Simulation summary

wurtzite ZnS (P63mc), Cr substituting for Zn, 1 in 18
functional: PBEsol
substitutional energy: 1.78 eV

Hg6SSe5 (P1, no. 1), P-on-Se substitution (P_Se) (site 5 of 5), site fraction 1/10
functional: HSE06
remark: doubtful: it includes the strain energy of another functional's geometry
substitutional energy: 1.75 eV

BaNbO8P2 (C2/m, no. 12), Cl-on-O substitution (Cl_O) (site 2 of 3), site fraction 1/24
functional: PBEsol
substitutional energy: 3.65 eV

Ag5Au4InSn2 (P3m1, no. 156), Zn-on-Sn substitution (Zn_Sn) (site 1 of 2), site fraction 1/8
functional: r²SCAN+SOC
remark: doubtful: it includes the strain energy of another functional's geometry
substitutional energy: -0.78 eV

Hf3S3Se7Ta2 (P3m1, no. 156), As-on-S substitution (As_S) (site 2 of 3), site fraction 1/9
functional: SevenNet-0 (machine-learned potential)
remark: doubtful: it includes the strain energy of another functional's geometry
substitutional energy: 1.98 eV

BiTe2Br4 (P-1), I substituting for Te (site 2 of 2), 1 in 8
functional: PBEsol+D3(BJ)
remark: doubtful: it includes the strain energy of another functional's geometry
substitutional energy: -0.18 eV

Hg3S4Se2Zn3 (Pmm2, no. 25), Cu-on-Zn substitution (Cu_Zn) (site 3 of 3), site fraction 1/6
functional: PET-OMat-S (machine-learned potential)
substitutional energy: 1.43 eV

AgInTe2 (I-42d), S substituting for Te, 1 in 16
functional: r²SCAN+D4+SOC
remark: doubtful: it includes the strain energy of another functional's geometry
substitutional energy: -0.38 eV

CaFeP2Ru (I-4m2, no. 119), As-on-P substitution (As_P), site fraction 1/10
functional: PBEsol
substitutional energy: 0.89 eV

Cu3AsSSe3 (Cm), Bi substituting for As, 1 in 4
functional: PBEsol
substitutional energy: -0.05 eV

Au3Y (Pmmn, no. 59), Cu-on-Au substitution (Cu_Au) (site 1 of 2), site fraction 1/24
functional: PET-MAD-S 1.6 (machine-learned potential)
substitutional energy: 0.75 eV

Al2CoLaMg (P4/mmm, no. 123), Ni-on-Co substitution (Ni_Co), site fraction 1/8
functional: BEEF-vdW
remark: doubtful: it includes the strain energy of another functional's geometry
substitutional energy: -0.05 eV

C2TiW (P31m, no. 157), Mn-on-Ti substitution (Mn_Ti) (3-fold site), site fraction 1/9
functional: r2SCAN
substitutional energy: 1.51 eV

IrO6Sc3 (R-3, no. 148), Y-on-Sc substitution (Y_Sc), site fraction 1/12
functional: SOGGA
remark: doubtful: it includes the strain energy of another functional's geometry
substitutional energy: 0.04 eV

wurtzite ZnSe (P63mc), W substituting for Zn, 1 in 18
functional: MACE-MPA-0 (machine-learned potential)
substitutional energy: 4.25 eV

Co7Ge6Hf4 (Im-3m, no. 229), Cd-on-Ge substitution (Cd_Ge), site fraction 1/12
functional: optB88-vdW
remark: doubtful: it includes the strain energy of another functional's geometry
substitutional energy: 1.61 eV

Al6Ru (Cmcm, no. 63), Hg-on-Al substitution (Hg_Al) (site 3 of 3), site fraction 1/24
functional: OFR2
remark: doubtful: it includes the strain energy of another functional's geometry
substitutional energy: 0.91 eV

AsLiSSe (Cm, no. 8), Si-on-As substitution (Si_As), site fraction 1/8
functional: LDA
remark: doubtful: it includes the strain energy of another functional's geometry
substitutional energy: -0.36 eV

diplatinum silicide (P31m, no. 157), Sc-on-Pt substitution (Sc_Pt) (4-fold site), site fraction 1/18
functional: r2SCAN
substitutional energy: 0.02 eV

BPt3 (P6_322, no. 182), Se-on-B substitution (Se_B), site fraction 1/6
functional: WC
remark: doubtful: it includes the strain energy of another functional's geometry
substitutional energy: 2.66 eV

stannite Cu2HgSe4Sn (I-42m, no. 121), Pt-on-Cu substitution (Pt_Cu), site fraction 1/8
functional: HSE06
substitutional energy: 1.72 eV

Zr3TiVGe3 (P-31m), As substituting for Ge, 1 in 12
functional: PET-OMat-S (machine-learned potential)
substitutional energy: -0.48 eV

GaO4Zn3 (I-42m, no. 121), Pb-on-Ga substitution (Pb_Ga), site fraction 1/4
functional: AM05
remark: doubtful: it includes the strain energy of another functional's geometry
substitutional energy: 1.47 eV

ordered Mg0.5Zn1.5Y (P-3m1, no. 164), Ti-on-Y substitution (Ti_Y) (site 3 of 3), site fraction 1/12
functional: r²SCAN+D3(BJ)-ATM
substitutional energy: 0.85 eV